Computed values

We ran r2SCAN+rVV10 on the neutral point defect V_H (site 2 of 3) in MnC₆N₆H₈O₂ in C2/m (periodic cell with 46 atoms) and found that its M_tot per cell is 9 μ_B and its maximum local spin moment is 4.377 μ_B. When the neutral point defect Te_Ni in NiO₂Te in R3̄m (periodic cell with 32 atoms) is calculated with r2SCAN+rVV10 (remark: doubtful), the M_tot per cell is 1.927 μ_B.